First-principles data

Q: What does r2SCAN+rVV10//rev-vdW-DF2 give for the reaction H2* → 2 H* on Ni-terminated δ-Ni2Si(100) (axes b < a < c) precovered with 2.9 PF3 per nm² (1.05 nm² cell) (remark: the same calculation in rev-vdW-DF2 missed its lab check on clean surfaces' barriers)?
A: The activation energy from the adsorbed reactant is 0.39 eV, the reverse activation barrier from the separately adsorbed products is 0.39 eV, the transition-state energy relative to the gas-phase reactant is -0.39 eV and the transition-state destabilization relative to the clean surface, both energies referenced to the gas (positive = less stable) is -0.08 eV.

Q: What does r2SCAN+rVV10 give for wurtzite MgO with 8 Zn on Mg sites in a 16-formula-unit supercell (single stress-free SQS cell, P1) (remark: not checked against measurements; the wurtzite cell's phonons weren't tested)?
A: The mean distance between zinc and its coordinating neighbours is 1.976 angstrom, the Zn effective coordination number is 4, the mean distance between magnesium and its coordinating neighbours is 1.961 angstrom and the Mg effective coordination number is 4.

Task: estimate the optB88-vdW//rev-vdW-DF2 result for the reaction WOCl4* + Si* → WOCl3* + SiCl* on Si-terminated tetragonal WSi2(112) precovered with 12.1 O per nm² (surface cell area 1.24 nm²) (remark: the same calculation in rev-vdW-DF2 missed its lab check on clean surfaces' barriers; the surface itself rearranges; it may split as it lands; the layer rearranges into a higher form than its reference, and a lower one may exist; the barrier may be far too high, as the path may not begin at the reactant's lowest pose; may include a further rebuilding of the surface; a lower path may have been missed).
Answer: barrier height from the separately adsorbed reactants 5.06 eV

Q: What does r2SCAN on HSE06 geometries give for O-site Cl adjacent to Zr-site Sc in monoclinic O2Zr (charge +1, spin 1/2, on the O site with 3 Zr at a mean 2.09 Å, about C1 symmetry, nucleus: Zr with 7 O at 2.04 to 2.27 Å, 2.18 Å from the atom with the most spin) (remark: this charge is never the stable one; the isotropic part is numerically unsure by about 3 MHz; the isotropic part lacks core polarization; in a test radical the isotropic part was over 25% off the all-electron value)?
A: The isotropic component of the ⁹¹Zr hyperfine tensor is 8.12 MHz.

Task: estimate the LDA on r2SCAN+rVV10 geometries result for two Mg atoms substituting for Zn, paired, at the 180° domain wall on (21-30) in wurtzite ZnO (IDB* with kinks 2.5 u.c. apart, migration step = shift of the existing kinks, q = 0, r_1 = (0.333, 0.667, 0), r_2 = (-0.667, -0.333, 0) (fractional, nonpolar parent cell), A_wall = 89 Å² per defect) (remark: not checked against measurements).
Answer: defect–wall interaction energy, with attraction counted as positive 0.033 eV and absolute energy difference between the two domains 0.001 eV

Q: What does ωB97M(2) with measured sublimation enthalpies and rev-vdW-DF2's formation energy of the solid give for the reaction Ta(CH3O)5(g) + 9/2 Al(CH3)3(g) → Al3Ta(s) + 3/2 Al(CH3O)(CH3)2(g) + 7/2 CO(g) + 21/2 CH4(g) (remark: the same calculation in ωB97M-V missed its lab check)?
A: The reaction enthalpy ΔH at T = 298 K is -1.19 eV.

Task: estimate the binary-encounter-Bethe (BEB) theory on G0W0 levels//ωB97X-D3(BJ) result for gaseous Y(OMe)2 (name: dimethoxoyttrium) (remark: not checked against measurements).
Answer: electron collisional ionisation rate coefficient in a Maxwellian plasma with kT_e = 2 eV 2.5e-15 m³/s, electron collisional ionisation rate coefficient in a Maxwellian plasma with kT_e = 3 eV 9.8e-15 m³/s, electron collisional ionisation rate coefficient in a Maxwellian plasma with kT_e = 5 eV 3.7e-14 m³/s and electron collisional ionisation rate coefficient in a Maxwellian plasma with kT_e = 10 eV 1.3e-13 m³/s

Task: estimate the DFT-r2SCAN result for a Zn atom (bonded to 4 O; 3.89 Å from the defect) at an O vacancy (charge +2; the missing O was bonded to 2 Ga and 2 Zn; nearest metals Ga at 2.1 Å, Zn at 2.2 Å, Zn at 2.4 Å, Ga at 2.4 Å and Zn at 3.2 Å) in amorphous In-Ga-Zn-O (In:Ga:Zn = 2:1:3) (remark: such values missed their lab check; a learned potential made the glass).
Answer: ⁶⁷Zn NMR quadrupolar coupling parameter C_Q 20.6 MHz and electric-field-gradient (EFG) asymmetry η 0.37